Compound	Symmetry	System	Method	Result	measured
chalcopyrite copper aluminum selenide	-	+0.5% [001] uniaxial strain	HSE06 hybrid DFT	a-axis lattice constant 5.619 angstrom; unit cell dimension c 11.09 angstrom; density 4.714 g/cm3; mean nearest-neighbour distance 2.411 angstrom; shortest bond length from Cu to its first coordination sphere 2.445 angstrom; largest Cu–ligand distance in the first coordination shell 2.445 angstrom	unstrained CuAlSe2 (chalcopyrite, I-42d): a = 5.617, c = 10.92 Å (298 K), density 4.7 g/cm³
BaNb2O6	Pmma	-1.2% biaxial strain in the (001) plane	r2SCAN meta-GGA	a-axis lattice constant 10.38 angstrom; b-axis length 3.876 angstrom; unit cell dimension c 6.209 angstrom; density 5.572 g/cm3; mean nearest-neighbour distance 2.050 angstrom; shortest bond length from Ba to its first coordination sphere 2.780 angstrom	unstrained BaNb2O6 (phase not stated): density 5.44 g/cm³